First-principles data

Calculations on RbCrCl3 (No. 140) with r2SCAN+U+rVV10 yield a theoretical density of 3.27 g/cm3 and a Fermi-level density of states of 0.028 per eV per atom.
With r²SCAN, we obtain for LiTiIn2 (No. 123) an incompressibility of 64 GPa.
Calculations on LuAlB4 (Cmmm) with r²SCAN yield a total magnetic moment per atom of 0.00 μB per atom.
With GGA-PBE, we obtain for Tm3Co3Ni4B2 (R3m) an incompressibility of 151 GPa.
Calculations on Hf3InB (No. 221) with GGA-PBE yield a volume per atom of 19.5 Å^3/atom.
With r²SCAN, we obtain for Lu2Sc3Cu5Ge5 (No. 160) a ΔH_f of -0.68 eV atom⁻¹.
Calculations on RbFePtF6 (No. 216) with r2SCAN linear response, Monte Carlo yield a T_C (linear response) of 572 K.
With GGA-PBE, we obtain for tetragonal scheelite BiVO4 (I41/a) a total magnetic moment per atom of 0.00 μB per atom.
Calculations on MgSnP2 (No. 92) with HSE yield a calculated band gap of 1.93 eV.
With r²SCAN, we obtain for Ba11Gd4O17 (No. 2) a volume per atom of 20.1 Å^3/atom.
With r2SCAN+rVV10, we obtain for Cs2VS3 (Cmcm) a theoretical density of 3.83 g/cm3, a formation energy with respect to competing phases of 27 meV per atom and an atomisation energy per atom of 4.03 eV atom⁻¹.
With GGA-PBE, we obtain for Ta7V2O9 (P4/mmm) a total magnetic moment per atom of 0.08 μB per atom.